MnCoNiTl [No. 216]; PET-OMat-S (machine-learned potential) (remark: without LO-TO splitting); highest-frequency Γ mode without LO–TO splitting 211 cm-1
MgHg2Cd3S3Te3 [No. 157]; SevenNet-l3i5 (machine-learned potential); Hill-averaged shear modulus GH 13.02 GPa; Young's modulus (Voigt–Reuss–Hill average) 35.22 GPa; highest zone-center phonon frequency of the computed cell 319.2 cm-1; mixing enthalpy with respect to P3m1 MgCdSTe and P3m1 HgCdSTe -0.819 meV per atom; Poisson's ratio (Voigt–Reuss–Hill average) 0.353; longitudinal wave velocity of the polycrystalline aggregate 3.203 km s⁻¹